bare RuAl(110), C atom (bonded to H, 2 C and Pt, and to Al of the surface) of intact adsorbed Pt(MeCp)Me3, coverage 1.00 per nm²
functional: PBEsol ΔSCF on r²SCAN+rVV10 geometries
remark: its lab check passed, but had no case like this; partly dissociated, with a bond stretched by over 18%; at best metastable, as a reacted form is lower
C 1s binding energy (referenced to the Fermi level, calibrated to one measured line): 283.86 eV

bare (0001)-oriented β-Si3N4 surface, C atom (in C6H18N3Si; bonded to 2 H and N, and to Si of the surface) of reacted SiH(NMe2)3 (split into C6H18N3Si (on N and Si) and H (on N)), at a coverage of 0.67/nm²
functional: PBEsol ΔSCF on r²SCAN+rVV10 geometries
remark: its lab check passed, but had no case like this; the surface is metastable, as it has a lower form; other products may be lower
C 1s core-level binding energy (CLBE, from the surface's pre-adsorption vacuum level, aligned to one measured peak): 290.39 eV

hydroxylated wurtzite ZnO(0001) (5.6 bridging OH/nm²), C atom (in C2H6Al; bonded to 3 H and Al; C-Al 2.02 Å) of reacted AlMe3 (split into C2H6Al (on O) and CH3 (on Zn)), at a coverage of 0.92/nm²
functional: r²SCAN ΔSCF on r²SCAN+rVV10 geometries
remark: its lab check passed, but had no case like this; the slab has an unscreened polarization field; the slab's own field lowers the top's lines by roughly 0.2 eV against the substrate's; other products may be lower
C 1s core-level binding energy (CLBE, from the surface's pre-adsorption vacuum level, aligned to one measured peak): 286.66 eV

bare monoclinic ZrO2(-111), C atom (in C2F3O2; bonded to 3 F and C) of reacted CF3COOH (split into C2F3O2 (on Zr) and H (on O)), coverage 0.75 per nm²
functional: r²SCAN ΔSCF on r²SCAN+rVV10 geometries
remark: its lab check passed, but had no case like this; other products may be lower
C 1s core-level binding energy (CLBE, from the surface's pre-adsorption vacuum level, aligned to one measured peak): 297.34 eV

clean Cu(111) surface, C atom (in C10H14CuO4; bonded to H and 2 C, and to Cu of the surface) of the adsorbed product of the step Cu(acac)2 → Cu(acac)* + acac*, at a coverage of 1.14/nm²
functional: PBEsol ΔSCF on r²SCAN+rVV10 geometries
remark: its lab check passed, but had no case like this; the product may have lower forms
C 1s binding energy (referenced to the Fermi level, calibrated to one measured line): 283.90 eV

bare, unpassivated (110) InAs, C atom (in C2H6N; bonded to 3 H and N; one of 2 alike) of the adsorbed product of the step SiMe3(NMe2) → SiMe3* + NMe2*, at a coverage of 0.64/nm²
functional: HSE06 ΔSCF on r²SCAN+rVV10 geometries
remark: its lab check passed, but had no case like this; the product may have lower forms
C 1s core-level binding energy (CLBE, from the surface's pre-adsorption vacuum level, aligned to one measured peak): 289.45 eV

Ru(0001) slab with H adatoms in threefold fcc sites at full monolayer coverage, C atom (in C12H33HfN4, which has no bond to the surface; bonded to 2 H, N and C; C-N 1.46 Å, C-C 1.51 Å) of reacted Hf(NEtMe)4 (turned into C12H33HfN4 (with H from the slab, with no bond to the surface)), at a coverage of 0.63/nm²
functional: PBEsol ΔSCF on r²SCAN+rVV10 geometries
remark: its lab check passed, but had no case like this; other products may be lower; the hole is probably overscreened in this small cell
C 1s binding energy (referenced to the Fermi level, calibrated to one measured line): 285.94 eV

bare hexagonal La2O3(0001), C atom (in C4F3; bonded to C and F, and to O of the surface; C-C 1.34 Å, C-F 1.36 Å, C-surface O 1.26 Å) of reacted hexafluorobutadiene (split into 3 × F (on La) and C4F3 (on La and O)), coverage 0.83 per nm²
functional: PBEsol ΔSCF on r²SCAN+rVV10 geometries
remark: its lab check passed, but had no case like this; other products may be lower; a little less sure, as it converged slowly
C 1s core-level binding energy (CLBE, from the surface's pre-adsorption vacuum level, aligned to one measured peak): 293.61 eV

(-111)-oriented monoclinic HfO2 with a hydroxylated surface holding 2.3 terminal OH, 2.3 bridged OH and 2.3 H2O per square nanometre, C atom (bonded to 3 H and C; one of 2 alike) of intact adsorbed iPrOH, at a coverage of 0.76/nm²
functional: PBEsol ΔSCF on r²SCAN+rVV10 geometries
remark: its lab check passed, but had no case like this
C 1s core-level binding energy (CLBE, from the surface's pre-adsorption vacuum level, aligned to one measured peak): 290.18 eV

clean Al(111) surface, C atom (in CH3Al; bonded to 3 H and Al) of the adsorbed product of the step AlMe2* → AlMe* + Me* (earlier: AlMe3 monomer dissociates at its bond to Me), at a coverage of 0.91/nm²
functional: r²SCAN ΔSCF on r²SCAN+rVV10 geometries
remark: its lab check passed, but had no case like this; the product may have lower forms
C 1s binding energy (referenced to the Fermi level, calibrated to one measured line): 283.69 eV

pristine rutile SnO2(110), C atom (in C2H3O2; bonded to 3 H and C) of reacted acetic acid (split into C2H3O2 (on Sn) and H (on O)), at a coverage of 0.78/nm²
functional: r²SCAN ΔSCF on r²SCAN+rVV10 geometries
remark: its lab check passed, but had no case like this; other products may be lower
C 1s core-level binding energy (CLBE, from the surface's pre-adsorption vacuum level, aligned to one measured peak): 291.47 eV

AlN (0001) face with adsorbed fluorine (F/top-layer Al atomic ratio = 0.75), C atom (bonded to N and Al of the surface) of reacted CF2 (split into C (on Al and N) and 2 × F (on Al)), at a coverage of 1.00/nm²
functional: HSE06 ΔSCF on r²SCAN+rVV10 geometries
remark: its lab check passed, but had no case like this; the slab has an unscreened polarization field; the slab's own field lowers the top's lines by roughly 0.55 eV against the substrate's; other products may be lower; less sure, as electrons probably drifted into a level that the hole pulls down
C 1s core-level binding energy (CLBE, from the surface's pre-adsorption vacuum level, aligned to one measured peak): 293.24 eV

(2×2)-O_fcc/Pt(111) at θ_O = 0.25, C atom (in C2H3O; bonded to 3 H and C) of reacted acetic acid (split into C2H3O (on O and Pt) and OH (on Pt)), at a coverage of 0.94/nm²
functional: RPBE ΔSCF on r²SCAN+rVV10 geometries
remark: other products may be lower
C 1s binding energy (referenced to the Fermi level, calibrated to one measured line): 284.46 eV

(101) face of alpha-cristobalite SiO2 carrying 4.9 hydroxyls per square nanometre as single silanols, C atom (in C9H24N3O3Zr; bonded to 3 H and N; one of 3 alike) of the adsorbed product of the step O-Zr(NEtMe)3* + O3 → O-Zr(NEtMe)2(NMeCHMe-OOOH)* (earlier: Zr(NEtMe)4 binds at O-H and loses NEtMe as HNEtMe), at a coverage of 0.61/nm²
functional: HSE06 ΔSCF on r²SCAN+rVV10 geometries
remark: its lab check passed, but had no case like this; the product may have lower forms
C 1s core-level binding energy (CLBE, from the surface's pre-adsorption vacuum level, aligned to one measured peak): 290.71 eV

amorphous HfO2 between Ti3AlC(001) electrodes, added C atom (bonded to 3 Ti at 2.07 to 2.22 Å, 2 Al at 2.11 to 2.17 Å and 1 Hf at 2.30 Å; 0.4 Å outside the electrode's outer plane) at C on O's site (0.4 Å outside the electrode's outer plane) in a stack
functional: PBEsol ΔSCF on r²SCAN geometries
remark: atoms' shifts narrowly missed their lab check; one small model of the interface; includes a wider rearrangement of the stack; atoms move off their sites; the stack's own moments are left out
C 1s BE (vs. E_F, calibrated to one measured line): 282.96 eV
C 1s core-level shift relative to the mean binding energy inside the defect-free electrode: 0.51 eV
C 1s initial-state shift with respect to the average binding energy in the electrode interior of the defect-free stack: 0.56 eV
final-state contribution to the C 1s core-level shift relative to the mean line inside the electrode without the defect: -0.05 eV

clean W(110) surface, C atom (in CO; bonded to O, and to 4 W of the surface) of the adsorbed product of the step Co(C5H5)(CO)* → Co(C5H5)* + CO* (earlier: CoCp(CO)2 dissociates at its bond to CO), at a coverage of 0.88/nm²
functional: RPBE ΔSCF on r²SCAN+rVV10 geometries
remark: its lab check passed, but had no case like this; the product may have lower forms
C 1s binding energy (referenced to the Fermi level, calibrated to one measured line): 284.72 eV

pristine (0001) facet of α-phase Al2O3, C atom (bonded to 3 H and C; C-C 1.52 Å; one of 8 alike) of intact adsorbed Ta(NtBu)(NEt2)3, at a coverage of 0.73/nm²
functional: PBEsol ΔSCF on r²SCAN+rVV10 geometries
remark: its lab check passed, but had no case like this; partly dissociated, with a bond stretched by over 18%
C 1s core-level binding energy (CLBE, from the surface's pre-adsorption vacuum level, aligned to one measured peak): 289.80 eV

clean Rh(111) surface, C atom (in CH3S; bonded to 3 H and S) of reacted MeSH (split into CH3S (on Rh) and H (on Rh)), at a coverage of 1.01/nm²
functional: RPBE ΔSCF on r²SCAN+rVV10 geometries
remark: its lab check passed, but had no case like this; other products may be lower
C 1s binding energy (referenced to the Fermi level, calibrated to one measured line): 284.94 eV

clean Pd(111) surface, C atom (in C6H18N3Si; bonded to 3 H and N; 3.3 Å above the adsorbate-free surface's top heavy atom) of reacted SiH(NMe2)3 (split into C6H18N3Si (on Pd) and H (on Pd)), at a coverage of 0.95/nm²
functional: RPBE ΔSCF on r²SCAN+rVV10 geometries
remark: its lab check passed, but had no case like this; other products may be lower
C 1s binding energy (referenced to the Fermi level, calibrated to one measured line): 285.24 eV

bare, unpassivated (110) InP, C atom (bonded to O and 2 C) of intact adsorbed hexafluoroacetylacetone (enol), at a coverage of 0.68/nm²
functional: HSE06 ΔSCF on r²SCAN+rVV10 geometries
remark: its lab check passed, but had no case like this
C 1s core-level binding energy (CLBE, from the surface's pre-adsorption vacuum level, aligned to one measured peak): 291.16 eV

clean anatase TiO2(101) surface, C atom (in CH3Al; bonded to 3 H and Al) of the adsorbed product of the step AlMe2* → AlMe* + Me* (earlier: AlMe3 monomer dissociates at its bond to Me), at a coverage of 0.86/nm²
functional: r²SCAN ΔSCF on r²SCAN+rVV10 geometries
remark: its lab check passed, but had no case like this; the product may have lower forms
C 1s core-level binding energy (CLBE, from the surface's pre-adsorption vacuum level, aligned to one measured peak): 288.93 eV

Ir(111), with a quarter layer of O in fcc hollows (2×2), C atom (bonded to 3 H and Si; one of 3 alike) of intact adsorbed SiMe3(OH), coverage 0.98 per nm²
functional: r²SCAN ΔSCF on r²SCAN+rVV10 geometries
remark: its lab check passed, but had no case like this
C 1s binding energy (referenced to the Fermi level, calibrated to one measured line): 283.68 eV

bare θ-TaN(0001), ending in Ta, C atom (in CH3O; bonded to 3 H and O) of reacted MeOH (split into CH3O (on Ta) and H (on Ta)), at a coverage of 1.12/nm²
functional: r²SCAN ΔSCF on r²SCAN+rVV10 geometries
remark: its lab check passed, but had no case like this; the surface is metastable, as it has a lower form; other products may be lower
C 1s binding energy (referenced to the Fermi level, calibrated to one measured line): 286.46 eV

bare, unpassivated (111) Cu2O, C atom (bonded to 2 C and N) of intact adsorbed aniline, at a coverage of 0.81/nm²
functional: r²SCAN ΔSCF on r²SCAN+rVV10 geometries
remark: its lab check passed, but had no case like this; another termination may be more stable; the surface is metastable, as it has a lower form; includes a rearrangement of the slab; less sure, as electrons probably drifted into a level that the hole pulls down
C 1s core-level binding energy (CLBE, from the surface's pre-adsorption vacuum level, aligned to one measured peak): 291.13 eV

bare (010)-oriented β-Ga2O3 surface, C atom (in C4H10Al; bonded to 3 H and C; 2.5 Å above the adsorbate-free surface's top heavy atom) of reacted AlEt3 (split into C4H10Al (on Ga and O) and C2H5 (on Ga)), at a coverage of 0.73/nm²
functional: r²SCAN ΔSCF on r²SCAN+rVV10 geometries
remark: its lab check passed, but had no case like this; the surface is metastable, as it has a lower form; other products may be lower
C 1s core-level binding energy (CLBE, from the surface's pre-adsorption vacuum level, aligned to one measured peak): 290.05 eV

Ge(100)-p(2×2) (clean, buckled dimers), C atom (bonded to 2 C and Co, and to Ge of the surface) of intact adsorbed dicobalt hexacarbonyl tert-butylacetylene, at a coverage of 0.78/nm²
functional: r²SCAN ΔSCF on r²SCAN+rVV10 geometries
remark: its lab check passed, but had no case like this; partly dissociated, with a bond stretched by over 18%
C 1s core-level binding energy (CLBE, from the surface's pre-adsorption vacuum level, aligned to one measured peak): 288.65 eV

clean Co(0001) surface, C atom (in CH3; bonded to 3 H, and to 3 Co of the surface) of reacted AlHMe2 (split into CH3Al (on Co), H (on Co) and CH3 (on Co)), at a coverage of 1.19/nm²
functional: RPBE ΔSCF on r²SCAN+rVV10 geometries
remark: its lab check passed, but had no case like this; other products may be lower
C 1s binding energy (referenced to the Fermi level, calibrated to one measured line): 283.89 eV

clean Mo(110) surface, C atom (bonded to 3 H and C; one of 8 alike) of intact adsorbed Hf(NEt2)4, at a coverage of 0.65/nm²
functional: r²SCAN ΔSCF on r²SCAN+rVV10 geometries
remark: its lab check passed, but had no case like this
C 1s binding energy (referenced to the Fermi level, calibrated to one measured line): 285.01 eV

amorphous InGaZnO4 with 6.9 OH per nm², C atom (bonded to 3 H and C) of intact adsorbed Pt(MeCp)Me3, coverage 0.86 per nm²
functional: HSE06 ΔSCF on r²SCAN+rVV10 geometries
remark: its lab check passed, but had no case like this; one small patch, and a learned potential made the glass; the surface is metastable, as it has a lower form; partly dissociated, with a bond stretched by over 18%; a bond of the surface opens
C 1s core-level binding energy (CLBE, from the surface's pre-adsorption vacuum level, aligned to one measured peak): 289.76 eV

hydroxylated (111) surface of bixbyite-type In2O3 with a bridging OH coverage of 3.4 nm⁻², C atom (in CH3O; bonded to 3 H and O) of the adsorbed product of the step OH* + MeOH → OMe* + H2O, at a coverage of 0.56/nm²
functional: PBEsol ΔSCF on r²SCAN+rVV10 geometries
remark: the product may have lower forms
C 1s core-level binding energy (CLBE, from the surface's pre-adsorption vacuum level, aligned to one measured peak): 290.33 eV

bare Pnma-NiSi(010) (shortest cell edge along b), C atom (bonded to 2 H, N and C; one of 6 alike) of intact adsorbed Ta(NtBu)(NEt2)3, at a coverage of 0.44/nm²
functional: r²SCAN ΔSCF on r²SCAN+rVV10 geometries
remark: its lab check passed, but had no case like this; the thin slab distorts; the surface is metastable, as it has a lower form
C 1s binding energy (referenced to the Fermi level, calibrated to one measured line): 286.28 eV

Si(100)-(2×1) with two F atoms per dimer, one at each end, C atom (in CH2O2; bonded to H and 2 O, and to Si of the surface) of reacted HCOOH (inserted into a surface Si-Si bond), at a coverage of 0.85/nm²
functional: r²SCAN ΔSCF on r²SCAN+rVV10 geometries
remark: other products may be lower
C 1s core-level binding energy (CLBE, from the surface's pre-adsorption vacuum level, aligned to one measured peak): 293.45 eV